Calculated properties

Within HSE06 hybrid DFT, Ag1 Sc1 [Cmcm, orthorhombic] is found to have a calculated E_gap of 0.00 eV.

Within PBEsol+DMFT, S10 Sn3 Ti2 [P-3m1, trigonal] is found to have a calculated E_gap of 0.68 eV.

Within HSE06 hybrid DFT, Au1 Cu2 Y3 [P4/mmm, tetragonal] is found to have a calculated E_gap of 0.00 eV.

Within HSE06 hybrid DFT, Bi1 O2 Se1 Y1 [I4mm, tetragonal] is found to have a calculated E_gap of 2.35 eV.

Within HSE06 hybrid DFT, Br6 Pd1 Ra1 [R-3m, rhombohedral] is found to have a calculated E_gap of 0.99 eV.

C1 Sc8 Si5 [I-4, tetragonal] was studied in DFT-LDA, where its calculated E_gap equals 0.00 eV.

Within r2SCAN meta-GGA, Mg4GeSe5 [I4/m] (+1.5% biaxial strain in the (001) plane) (remark: doubtful: the k-points may have missed a band edge, or a crossing of bands) is found to have a calculated E_gap of 1.36 eV.

Within GLLB-SC, Ca3 N1 Sb1 [Pm-3m, cubic] (at 3 gigapascals) is found to have a calculated E_gap of 1.49 eV.

Within N12, C3 N6 Y2 [C2/m, monoclinic] (ε_biax = +1.2% in the (001) plane) is found to have a calculated E_gap of 2.56 eV.

Ni3 Y1 Zn2 [P6/mmm, hexagonal] (cell parameters taken from YNi3Cu2) was studied in HSE06 hybrid DFT, where its calculated E_gap equals 0.00 eV.

Within HSE06 hybrid DFT, CsCl-type LiPd (ε_biax = +1% in the (111) plane) is found to have a calculated E_gap of 0.00 eV.

Within PBEsol+DMFT, VSe [P63/mmc] (-2% uniaxial strain along [0001]) (remark: not the ground state) is found to have a calculated E_gap of 0.58 eV.

Zn2SbTe [Amm2] was studied in OFR2, where its calculated E_gap equals 0.00 eV.

Ba1 Cu1 Ni1 [P-6m2, hexagonal] was studied in HSE06 hybrid DFT, where its calculated E_gap equals 0.00 eV.

MgSnHg2S4 [I-42m] was studied in HISS, where its calculated E_gap equals 1.39 eV.

Bi1 Br6 Cs1 Li2 [R-3, rhombohedral] (ε_biax = +1% in the (10-10) plane) was studied in DFT (PBEsol), where its calculated E_gap equals 3.28 eV.